According to SevenNet-0 (machine-learned potential), Mn4AlSnC2 in P-6m2 (remark: not the ground state) has a lowest optical phonon at the zone centre (negative if imaginary) of 51.86 cm⁻¹.
At the PET-OMAD-S (machine-learned potential) level, Hf3Ru2Pd in P4/mmm shows a lowest optical phonon at the zone centre (negative if imaginary) of 62.87 cm⁻¹.
At the PET-MAD-S 1.6 (machine-learned potential) level, Ti6CuTe2 in P-62m shows a lowest optical phonon at the zone centre (negative if imaginary) of 109.6 cm⁻¹.
At the MACE-MPA-0 (machine-learned potential) level, Pb2CdSe2Te in Immm shows a lowest optical phonon at the zone centre (negative if imaginary) of 32.03 cm⁻¹.
According to PET-OMat-S+D3(BJ) (machine-learned potential), GaGeSe in R-3m has a lowest optical phonon at the zone centre (negative if imaginary) of 43.39 cm⁻¹.
According to PET-OMAD-S (machine-learned potential), BaIn2Ga in Amm2 has a lowest optical phonon at the zone centre (negative if imaginary) of 48.00 cm⁻¹.
According to PBEsol, HfNbCoSi2 in C2/m has a lowest optical phonon at the zone centre (negative if imaginary) of 106.6 cm⁻¹.
At the PBEsol level, Fe6CoPd5 in Immm shows a lowest optical phonon at the zone centre (negative if imaginary) of 93.35 cm⁻¹.
At the PBEsol level, CaCu2Si in P6_3/mmc shows a lowest optical phonon at the zone centre (negative if imaginary) of 60.55 cm⁻¹.
According to MACE-MPA-0 (machine-learned potential), Ba3Ag5 in Cmcm has a lowest optical phonon at the zone centre (negative if imaginary) of 23.16 cm⁻¹.
At the EAM (force field) level, FePtNi in C2 shows a lowest optical phonon at the zone centre (negative if imaginary) of 71.19 cm⁻¹.
According to PET-OMat-S (machine-learned potential), Mg2Zn3SSe4 in R3m has a lowest optical phonon at the zone centre (negative if imaginary) of 36.01 cm⁻¹.
According to PBEsol, Ti4NiAl7 in Immm has a lowest optical phonon at the zone centre (negative if imaginary) of 115.1 cm⁻¹.
According to PET-MAD-S 1.6 (machine-learned potential), SnSi4C in Imm2 has a lowest optical phonon at the zone centre (negative if imaginary) of 116.2 cm⁻¹.
At the PBEsol level, SrMgPd2 in R-3m shows a lowest optical phonon at the zone centre (negative if imaginary) of 84.10 cm⁻¹.
At the PBEsol level, La3Cu2 in I4/mmm shows a lowest optical phonon at the zone centre (negative if imaginary) of 53.63 cm⁻¹.